Hf₃NbMn₈ in P3m1, (01-12) facet; DFT (r2SCAN); surface energy: 2.36 J m-2
AgAuTe in C2/m, (110) facet; DFT (r2SCAN); surface energy: 0.28 J m-2
Ti₅N₂ in C2/c, (100) facet; r2SCAN+rVV10; surface energy: 2.59 J m-2
Ta8B11 in Cmcm, (151) surface; DFT (r2SCAN); surface energy: 2.78 J m-2
Sr₃Zn₄Ge₄ in Immm, (017) facet; r2SCAN+rVV10; surface energy: 0.95 J m-2
Ni₈ZnSi₂ in C2/m, (112) facet, no spin; DFT (r2SCAN); surface energy: 1.94 J m-2
CuIn₈(PF₆)₇F₆ in P1, (01-1) facet; DFT (r2SCAN); surface energy: 0.12 J m-2
ordered Hf₀.₅Zr₀.₅Os in Fm-3m, (111) facet; r2SCAN+rVV10; surface energy: 3.34 J m-2
Zr₅ZnSb₃ in P6₃/mcm, (10-10) facet; DFT (r2SCAN); surface energy: 1.23 J m-2
Mg8Sn in Cmcm, (010) surface; DFT (r2SCAN); surface energy: 0.60 J m-2
ordered Cd₀.₁₂₅Zn₀.₈₇₅S in F-43m, (210) facet; DFT (r2SCAN); surface energy: 0.88 J m-2
Pb24ZrTi7O40 in P1, (1-10) surface; DFT (r2SCAN) (remark: perhaps lowered by a distortion); surface energy: 0.54 J m-2
V₅P₃N in P6₃/mcm, (11-22) facet; DFT (r2SCAN); surface energy: 1.34 J m-2
AgCuIn₂Te₄ in I-4, (121) facet; r2SCAN+rVV10 (remark: may be polar); surface energy: 0.55 J m-2
BaMg₂₆Se₂₇ in Fm-3m, (210) facet; DFT (r2SCAN) (remark: perhaps lowered by a distortion); surface energy: 0.52 J m-2
La2Cu2Ga in Immm, (112) surface; DFT (r2SCAN); surface energy: 0.93 J m-2